Ti on Si's site near the interface of SiO2 on Si0.75Ge0.25(001) strained to Si, 1.3 Å into the amorphous SiO2 from interface 1, at a site bonded to 4 O by hybrid DFT (HSE06) (remark: one site in one model; shallow levels aren't counted) -> stable charge across the gap of Si0.75Ge0.25 0.00 e